Computed values

hexagonal NbScN2 (P6_3/mmc, hexagonal) by DFT-r2SCAN => volume 11 Å³ per atom